First-principles data

1. (0001)-oriented wurtzite-phase ZnO, surface-hydroxylated to 5.6 bridging OH groups/nm², surface Zn atom (bonded to 4 O; 1.3 Å below the adsorbate-free surface's top heavy atom; one of 4 alike) beside reacted GaEt3 (split into C4H10Ga (on O) and C2H5 (on Zn)), at a coverage of 0.92/nm²: r2SCAN ΔSCF on r2SCAN+rVV10 geometries (remark: its lab check passed, but had no case like this; the slab has an unscreened polarization field; the slab's own field lowers the top's lines by roughly 0.2 eV against the substrate's; other products may be lower) core-level Zn 2p3/2 binding-energy shift (relative to the substrate's own line) 0.44 eV, initial-state part of the Zn 2p3/2 shift (relative to the substrate's own line) 0.26 eV
2. amorphous InGaZnO$_{4}$, O atom (bonded to 1 In and 2 Ga; 3.61 Å from the defect) at an O vacancy (charge +2; the missing O was bonded to 1 In and 2 Zn; nearest metals Zn at 2.0 Å, In at 2.2 Å, Zn at 2.4 Å, Ga at 2.7 Å and Ga at 2.7 Å): HSE06 on r2SCAN geometries (remark: such values missed their lab check; a learned potential made the glass) quadrupole coupling C_Q of ¹⁷O 4.75 MHz
3. amorphous Ga-Zn oxide (Ga:Zn = 1:5), Zn atom (bonded to 4 O at 1.94 to 2.10 Å), defect-free, quenched sample 7: HSE06 on r2SCAN geometries (remark: such values missed their lab check; a learned potential made the glass; the sign means little, as η is near 1) quadrupole coupling C_Q of ⁶⁷Zn -26.6 MHz
4. W solute at the fcc Ir Σ7 (321)[-111] STGB, solute coverage 1.21 atoms/nm²: RPBE (remark: the same calculation in r2SCAN missed its lab check; the solute's site lies off the boundary plane) segregation energy from its most stable site in bulk Ir (negative if bound) (most stable site) -0.01 eV
5. bare CoSi2(111), ending in a Si-Co-Si trilayer, I atom (in HfI3; bonded to Hf) of reacted HfI4 (split into HfI3 (on Co and Si) and I (on Co and Si)), coverage 0.91 per nm²: PBEsol ΔSCF on r2SCAN+rVV10 geometries (remark: its lab check passed, but had no case like this; other products may be lower) core-level I 3d5/2 binding energy (from the Fermi level, calibrated to one measured line) 619.01 eV
6. 4H-SiC, Mg$_\text{Si}$-P$_\text{Si}$ pair, 4H polytype, charge -1, C1 symmetry, local vibrational mode: the 2nd highest of 2, mostly of atoms other than the defect's P, in a phonon gap: DFT-r2SCAN (remark: its lab check passed, but had no case like this) harmonic wavenumber 677 cm-1, harmonic wavenumber (¹³C in place of ¹²C at a C 1.74 Å from the defect's P) 661 cm-1
7. outward diffusion of B at the Si/Ti-terminated TiSi(210) surface, axes b < c < a, 1.0 B atoms/nm², from its most stable site up to 2.15 Å deep to that on the surface: RPBE + harmonic transition-state theory on rescaled rev-vdW-DF2 geometries and vibrations (remark: not checked against measurements; run without spin, though it may be magnetic; a host atom moved far off its site; the saddle leads to a state with a displaced host atom) log10 of the rate constant in s⁻¹ (200 °C) -8.1, log10 of the rate constant in s⁻¹ (300 °C) -4.4, log10 of the rate constant in s⁻¹ (400 °C) -1.8
8. HfO$_{2}$ (space group #29), point defect C$_\text{O}$, O site, CN = 4 (Hf), d$_{avg}$ = 2.18 Å, M = 0 μB (q = +4), 1 μB (q = +3), metastable at q = +3: DFT-r2SCAN (remark: it has rearranged away from the named sites; this method missed its lab check) transition level above valence band (+4/+3) 3.57 eV, transition level below conduction band (+4/+3) 1.36 eV
9. the product complex of the gas-phase ligand exchange VCl4 + Al(N(CH3)2)3 → V(N(CH3)2)Cl3 + Al(N(CH3)2)2Cl, doublet: PW6B95-D3(BJ)//ωB97X-D3(BJ) (remark: not checked against measurements) enthalpy at 298 K relative to the separated reactants -252.9 kJ/mol
10. beta-Si3N4 (space group P63/m), Ta on Si's site: DFT-r2SCAN Bader charge of the Ta atom (defect charge +1) 2.61 e, Bader charge of the Ta atom (defect charge 0) 2.28 e, Bader charge of the Ta atom (defect charge -3) 2.08 e, Bader charge of the Ta atom (defect charge -4) 1.80 e
11. organosilicate glass (SiCOH) with CH2 as a quarter of its bridges (modelled as Si32C16O48H32), reaction Si-C + CH3OH → Si-OCH3 + H-C of one molecule with one Si-C bond, at one 1.85 Å bond picked as typical, with the attacked Si bonded to 2 O and 2 C, and the leaving C to 2 H and 2 Si at angles of 109°, 109° and 110° to the bond: r2SCAN on r2SCAN+rVV10 geometries (remark: barely checked against measurements; the glass is a bond-switching model; probably about 0.2 eV too low, to judge by coupled cluster on molecules) transition-state energy (relative to the free gas and the empty glass) 2.17 eV, activation barrier (from the molecule's lowest state beside the bond) 2.00 eV
12. hydrogenated amorphous carbon with 36 atomic percent hydrogen (simulated as C$_{96}$H$_{54}$), reaction C=C + NH3 → C(NH2)-CH of one molecule with one C=C bond, at one 1.34 Å bond picked as typical, with the attacked C bonded to 1 H and 2 C, and the double bond's other C to 3 C at angles of 117° and 126° to the bond: r2SCAN on r2SCAN+rVV10 geometries (remark: the same calculation in r2SCAN+rVV10 missed its lab check on reaction energies; the glass is a bond-switching model) reaction energy (from the free gas and the empty glass, negative if favourable) 1.57 eV
13. (101) surface of α-cristobalite SiO$_{2}$ with 4.9 Q³ silanols/nm², band of the umbrella of CH3 bonded to O (2 modes per cell) at the reacting site after the step O-H* + SiPh(OMe)3 → O-SiPh(OMe)2* + MeOH, cell area 1.6 nm²: rev-vdW-DF2 (remark: not checked against measurements; the product may have lower forms) infrared intensity (per cell, field normal to the surface) 0.8 km/mol
14. Si, Au$_\text{Si}$-Bi$_\text{Si}$ pair, most stable geometry for each charge state: DFT-HSE06 (remark: the spin is unsure) transition level above the valence band top at a hydrostatic volume change of -1.5% (0/-1) 0.742 eV, transition level above the valence band top at a hydrostatic volume change of +1.5% (0/-1) 0.731 eV, transition level above the valence band top at -2% biaxial strain in the (001) plane in the most favourable orientation (0/-1) 0.735 eV, transition level above the valence band top at +2% biaxial strain in the (001) plane in the most favourable orientation (0/-1) 0.690 eV, transition level above the valence band top at -1% strain under uniaxial stress along [110] in the most favourable orientation (0/-1) 0.727 eV, transition level above the valence band top at +1% strain under uniaxial stress along [110] in the most favourable orientation (0/-1) 0.726 eV
15. amorphous mixed oxide of indium, gallium and zinc in the atomic proportions 1:3:2, O atom (bonded to 1 In and 2 Ga at 1.83 to 2.22 Å), melt-quench model no. 8, without defects: DFT-r2SCAN (remark: such values missed their lab check; a learned potential made the glass) quadrupole coupling C_Q of ¹⁷O 4.63 MHz, field-gradient asymmetry η 0.85
16. near-interface V_Si at Al$_{2}$O$_{3}$/4H-SiC(0001), C-coordinated site (CN = 4) in 4H-SiC, d = 4.0 Å from interface 2, (000-1) C face in contact with Al$_{2}$O$_{3}$: DFT-HSE06 (remark: one site in one model; a metastable level; the defect moves or rebonds away from this site; includes a wider rearrangement of the stack; involves a charge that breaks a bond of the interface's own; not converged with the cell's size; this method missed its lab check) transition level above valence band of 4H-SiC (+1/-3) 1.44 eV
17. a-GaZnO (Ga:Zn = 5:1), Ga atom (bonded to 4 O at 1.81 to 1.86 Å) (the higher in coupling of 2 such), melt-quench model no. 5, without defects: DFT-r2SCAN (remark: such values missed their lab check; a learned potential made the glass) quadrupole coupling C_Q of ⁷¹Ga 15.7 MHz, field-gradient asymmetry η 0.36
18. aqueous conversion of [WO(C7H4O3)(OH)2(H2O)] (distorted octahedral, singlet, ligand bound by 1 carboxyl O and 1 phenolic O) to [WO2(C7H5O3)(OH)(H2O)] (octahedral, singlet, ligand bound by 1 carboxyl O and 1 phenolic O, protonated at carboxyl O), balanced by liquid water; ligand, in any protonation state: salicylate: LC-ωPBE-D3(BJ)/SMD//B3LYP-D4 with no outer waters (remark: not checked against measurements) standard Gibbs energy change at 25 °C -4.7 kJ/mol
19. Ge(110) with one H on every top Ge atom after H→Br exchange of 8.8 per nm², reaction H(surface) + 1/2 Br2(g) → Br(surface) + 1/2 H2(g), 1.36 nm² surface cell: HSE06//r2SCAN+rVV10 (remark: r2SCAN+rVV10 missed its lab check on metals; a rebuilt layer, which a real surface needn't reach) mean reaction energy (from zero up to this coverage) -0.90 eV
20. reaction Mo(CH2CHCH2)Cp(CO)2* → Mo(CH2CHCH2)Cp(CO)* + CO* on Mo(321): rev-vdW-DF2 (remark: this method missed its lab check; an adsorbate's ring lies on the surface, and has nearly left its metal) activation barrier from the adsorbed reactant 0.50 eV
21. pristine α-Al$_{2}$O$_{3}$(0001), F atom (in F4W; bonded to W; one of 2 alike) of the adsorbed product of the step WF5* → WF4* + F* (earlier: WF6 dissociates at its bond to F), at a coverage of 0.73/nm²: r2SCAN on r2SCAN+rVV10 geometries (remark: the product may have lower forms) Bader charge of F (ground state) -0.58 e, range of the initial-state F 1s shifts over the like atoms (highest less lowest) 0.12 eV
22. amorphous mixed oxide of indium, gallium and zinc in the atomic proportions 1:2:1, Zn atom (neighbours O at 2.04, 2.04, 2.04 and 2.39 Å; H at 1.64 Å; nearest metal Ga at 2.92 Å; 1.64 Å from the defect) at an O vacancy holding one H (charge -1; as H on metal; the missing O was bonded to 1 In, 1 Ga and 1 Zn; nearest metals Ga at 1.6 Å, Zn at 1.7 Å, In at 2.5 Å, Zn at 3.2 Å and Ga at 3.2 Å): HSE06 on r2SCAN geometries (remark: such values missed their lab check; a learned potential made the glass; metals trap two of the electrons, and in HSE06 such forms are almost never as stable as charge +1) quadrupole coupling C_Q of ⁶⁷Zn -16.1 MHz, field-gradient asymmetry η 0.38
23. a-InZnO (In:Zn = 1:3), O atom (bonded to 2 In and 1 Zn at 1.93 to 2.10 Å), melt-quench model no. 5, without defects: HSE06 on r2SCAN geometries (remark: such values missed their lab check; a learned potential made the glass) quadrupole coupling C_Q of ¹⁷O 5.70 MHz
24. SiHCl2 adsorbed on Ru/Si-terminated CsCl-type RuSi(110) precovered with 16.5 Ru per nm², surface cell area 0.97 nm²: rev-vdW-DF2 (remark: this method missed its lab check on clean surfaces; the surface itself rearranges; the program warned about an electronic state; an adsorbed state may be short-lived) formation energy (against HCl(g), SiH4(g) and H2(g)) -3.77 eV, change in adsorption energy from the clean surface (positive if weaker) -0.67 eV